Simulation summary

We ran r2SCAN+rVV10 on triclinic Rb3CsTe3S3 [P1] and found that its ρ is 4.11 g/cm^3 and its cohesive energy per atom is 2.96 eV per atom.
When rhombohedral La2GeTe [R-3m] is calculated with r2SCAN's bands fitted to HSE06's (with spin-orbit coupling), the HSE06+SOC band gap of the bands used (negative for band overlap) is -0.37 eV.
We ran r2SCAN+rVV10 on P2S3 [P21] and found that its magnetic moment is 0.0 Bohr magnetons per atom.
We ran r²SCAN on cubic CdMg23Sr6 [Fm-3m] and found that its r2SCAN full-QHA average linear CTE at 300 K is 20.0 ppm/°C, its degree of cancellation of the positive thermal expansivity contribution by negative-γ phonon modes at T = 300 K (r2SCAN meta-GGA) is 9 % and its isochoric thermal pressure coefficient with all vibrational modes fully excited (r2SCAN) is 1.67 MPa/K.
We ran r²SCAN on orthorhombic Cd2MgSrO4 [Pmn21] and found that its elastic shear modulus is 21 GPa and its E-modulus is 59 GPa.
We ran r²SCAN on cubic Mo7TaK8O24 [Pm-3m] and found that its average volume per atom is 12 Å³ per atom.
When the (110) surface of ScZrPd6 [Fm-3m] is calculated with r²SCAN, the surface energy per unit area is 1.9 J/m².
We ran r2SCAN+rVV10 on the (113) surface of tetragonal Al5Sc2Si [P4/mmm] and found that its work function is 4.1 eV.
We ran r2SCAN+rVV10 on tetragonal Bi2SnGa2 [I4/mmm] and found that its K0 is 55 GPa.
When cubic SnHgRa2 [Fm-3m] is calculated with r²SCAN, the magnetic moment is 0.0 Bohr magnetons per atom.
When cubic Zn3Ag6Cu2Si2 [I-43m] is calculated with r²SCAN, the average volume per atom is 15 Å³ per atom.
When orthorhombic TaTiO4 [Pmc21] is calculated with PBEsol, the maximum atomic magnetic moment μ_max is 0.42 Bohr magnetons, the saturation magnetisation μ_0M_s is 0.15 T, the absolute DOS spin polarization at EF is 71 % and the energetic preference for ferromagnetism over the lowest-lying alternative ordering is 6 meV per magnetic atom.
We ran HSE06 on orthorhombic PdRb2Te [Cmcm] and found that its magnetic moment is 0.0 Bohr magnetons per atom.
When triclinic ZrAl2MgDy4O12 [P-1] is calculated with r2SCAN+rVV10 (remark: 4f levels left out), the calculated bandgap energy is 4.9 eV.
We ran r²SCAN on Hf2FeCo [Fm-3m] and found that its K0 is 157 GPa.
We ran r2SCAN+rVV10 on the (111) surface of double perovskite InCs2SbCl6 and found that its ionization energy is 4.6 eV.
We ran r²SCAN on tetragonal Ga2AgLiSe4 [I-4] and found that its ρ is 4.91 g/cm^3, its decomposition energy (negative if stable) is -1 meV/atom and its cohesive energy per atom is 3.33 eV per atom.
When Pt2TiO6 [P-31m] is calculated with r2SCAN+U, the ρ is 9.33 g/cm^3 and the decomposition energy (negative if stable) is 93 meV/atom.
We ran r2SCAN+rVV10 on the (511) surface of orthorhombic SO2Cl2 [Fdd2] and found that its surface energy per unit area is 0.1 J/m².
We ran r2SCAN+rVV10 on triclinic CsSbSe4 [P-1] and found that its ΔHf is -0.5 eV per atom.
When rhombohedral GaCu3Mg2 [R-3m] is calculated with r²SCAN, the average volume per atom is 14 Å³ per atom.
We ran r²SCAN on monoclinic Al3Fe2Te2 [P2/m] and found that its ρ is 4.95 g/cm^3, its decomposition energy (negative if stable) is 109 meV/atom, its cohesive energy per atom is 3.80 eV per atom and its electronic DOS g(EF) is 0.25 per eV per atom.
When orthorhombic HgAgRbTe2 [Pnma] is calculated with HSE06+D3, the average volume per atom is 30 Å³ per atom.
We ran r2SCAN+U on monoclinic Ni3Mg2O8 [C2/m] and found that its K0 is 160 GPa.
We ran r2SCAN+rVV10 on tetragonal NbZrHfTe2 [I4mm] and found that its average volume per atom is 24 Å³ per atom.
We ran phonons alone in r2SCAN, at 300 K on AuCu3-type Sn3Y [Pm-3m] and found that its mean free path of conduction electrons at 300 K with the r2SCAN meta-GGA is 3.6 nm.
We ran r2SCAN+rVV10 on tetragonal NbAu2AgTe4 [P-42m] and found that its magnetic moment is 0.0 Bohr magnetons per atom.
When tetragonal BeZnSe2 [I-42d] is calculated with HSE06, the calculated minimum direct band gap is 3.58 eV and the calculated Eg (with SOC) is 3.44 eV.
When orthorhombic Pd3Fe2 [Cmcm] is calculated with r²SCAN, the magnetic moment is 1.5 Bohr magnetons per atom.
When rhombohedral PbIn3Ni4TiZr3Li3 [R3m] (temperature: 300) is calculated with r²SCAN, the lattice contribution to the thermal conductivity at 300 K, maximized over direction (Boltzmann equation, r2SCAN functional) is 4.65 W/m·K, the r2SCAN-BTE orientationally averaged lattice thermal conductivity at 300 K in the isotopically pure limit is 4.73 W/m·K, the proportion of heat-carrying phonon scattering due to four-phonon interactions in an r2SCAN BTE calculation at 300 K is 4.1 %, the phonon MFP at 50% of cumulative κL at 300 K from the Boltzmann transport equation with r2SCAN is 43.7 nm, the a-axis lattice thermal conductivity at 300 K (r2SCAN, phonon BTE) is 4.65 W/m·K and the κph(300 K) parallel to b from the Peierls–Boltzmann equation at the r²SCAN level is 4.65 W/m·K.
We ran perturbation theory (r2SCAN) on tetragonal GaInAu2Te4 [I-4] and found that its electronic relative permittivity εel provided to AMSET is 8.4.
We ran r²SCAN on the (10-11) surface of rhombohedral Sn2CuNi2Sc2Li [R3m] (non-spin-polarized) and found that its surface energy per unit area is 1.3 J/m².